Simulation summary

r2SCAN+rVV10 run on TlSe-type thallium indium disulfide in No. 140 finished: calculated density = 6.29 g/cm³, energy above the convex hull of competing phases = 31 meV per atom, cohesive energy per atom = 3.47 eV/atom
rev-vdW-DF2 run on Cl4H4N4 in No. 2 finished: atomic volume = 15 Å³/atom
r2SCAN+D4 run on BP4S3I3 in P21/m finished: calculated density = 3.19 g/cm³, energy above the convex hull of competing phases = 58 meV per atom
r²SCAN run on B3IrRh6 in No. 186 finished: formation energy = -0.2 eV/atom
GGA-PBE run on ErIr4ScSi4 in No. 51 finished: bulk modulus B0 = 186 GPa
r²SCAN run on BaCu2 in P6/mmm finished: net magnetization = 0.0 μ_B/atom
r²SCAN run on Al3O14P2Pb3Sc in No. 150 finished: optical dielectric constant calculated with r2SCAN = 3.59
r2SCAN+rVV10 run on U2Ru5PdC2 in P4/mmm finished: calculated density = 12.77 g/cm³, energy above the convex hull of competing phases = 204 meV per atom, cohesive energy per atom = 6.66 eV/atom, DOS at the Fermi level = 0.51 per eV per atom
GGA-PBE run on As3Fe2Mn4 in No. 38 finished: maximum local magnetic moment = 3.02 Bohr magnetons, magnetisation μ0M = 1.32 T, unsigned degree of spin polarisation at EF = 33 %, min(E_non-FM) − EFM = 17 meV per magnetic atom
GGA-PBE run on Ca4LaMg4In in P4/m finished: net magnetization = 0.0 μ_B/atom
r2SCAN+U run on Li2CoCrO4 in P3m1 finished: calculated Eg (direct) = 2.49 eV
r²SCAN run on Eu3Hg2 in No. 127 finished: calculated density = 8.82 g/cm³, energy above the convex hull of competing phases = 21 meV per atom, cohesive energy per atom = 1.98 eV/atom, DOS at the Fermi level = 1.28 per eV per atom